First-principles data

B3LYP predicts that Cs2InBiBr6 (Fm-3m) (+2% equibiaxial strain in (001)) has a calculated smallest direct gap of 2.035 eV.